Computed values

When a surface Hf atom (bonded to 6 O and H, and to Si of the adsorbate; 1.6 Å below the adsorbate-free surface's top heavy atom) beside intact adsorbed SiH2 on amorphous HfO2 bearing 6.7 OH groups per square nanometer (coverage 0.84 per nm²) is calculated with r2SCAN+rVV10 (remark: one small patch, and a learned potential made the glass; at best metastable, as a reacted form is lower; a bond of the surface opens), the shortest Hf–O bond length is 2.06 Å, the max. Hf-O bond distance is 2.26 Å, the hafnium–hydrogen bond length is 2.21 Å and the length of the Hf-Si bond to the adsorbed species is 2.67 Å.